Simulation summary

According to r2SCAN+rVV10 with HSE06 band edges, Fm-3m CeO2(111) on P63/mmc MoSe2(0001) has a VBO (film relative to the substrate) of -1.83 eV and a CBO (film relative to the substrate) of 0.25 eV.

Measurements on the interface of Si with Ge find a valence band offset of 0.4 eV (Ge's edge is the higher, (111) face, approximate, Ge deposited on Si(111) 7x7, photoemission). According to DFT-HSE06, cubic Ge(100) on a cubic Si(100) substrate, coincidence cell 2 has a VBO (film relative to the substrate) of 0.72 eV.

According to r2SCAN+rVV10 with HSE06 band edges, cubic Th3P4(100) on a cubic SrTiO3(100) substrate has a VBO (film relative to the substrate) of 2.81 eV and a CBO (film relative to the substrate) of 0.03 eV.

According to r2SCAN+rVV10 with HSE06 band edges, SiO2(100) [P4_12_12] on a tetragonal InGaAs2(100) [zincblende (110)] substrate has a VBO (film relative to the substrate) of -3.52 eV and a CBO (film relative to the substrate) of 3.48 eV.

At the r2SCAN+rVV10 level, cubic ZnTe(110) on a tetragonal AlInAs2(100) [zincblende (110)] substrate (remark: not checked against measurements) shows a VBO (film relative to the substrate) of 0.07 eV and a CBO (film relative to the substrate) of 0.52 eV.

At the DFT-HSE06 level, tetragonal CdZnTe2(100) [zincblende (110)] on a cubic CdSe(110) substrate (remark: not checked against measurements) shows a VBO (film relative to the substrate) of 0.81 eV and a CBO (film relative to the substrate) of 0.95 eV.

At the r2SCAN+rVV10 with HSE06 band edges level, tetragonal MgGeP2(001) on a tetragonal CdSnP2(100) substrate (remark: not checked against measurements) shows a VBO (film relative to the substrate) of -0.33 eV and a CBO (film relative to the substrate) of 0.56 eV.

According to r2SCAN+rVV10 with HSE06 band edges, monoclinic Bi2Ti4O11(100) on a tetragonal Sr2TiO4(001) substrate has a VBO (film relative to the substrate) of -0.85 eV and a CBO (film relative to the substrate) of -0.83 eV.

According to r2SCAN+rVV10 with HSE06 band edges, tetragonal SrO2(001) on a cubic GeTe(110) substrate has a VBO (film relative to the substrate) of -1.82 eV and a CBO (film relative to the substrate) of 2.61 eV.

According to r2SCAN+rVV10 with HSE06 band edges, orthorhombic Ca2Si(001) on a rhombohedral Ba2NF(10-11) substrate has a VBO (film relative to the substrate) of 1.77 eV and a CBO (film relative to the substrate) of 0.61 eV.

At the DFT-HSE06 level, tetragonal AlGaAs2(112) [zincblende (110)] on a tetragonal CuInSe2(110) substrate, coincidence cell 2 (remark: not checked against measurements) shows a VBO (film relative to the substrate) of -0.06 eV and a CBO (film relative to the substrate) of 0.97 eV.

At the r2SCAN+rVV10 with HSE06 band edges level, cubic ZnTe(110) on a tetragonal PbTiO3(100) substrate shows a VBO (film relative to the substrate) of 1.37 eV and a CBO (film relative to the substrate) of 0.54 eV.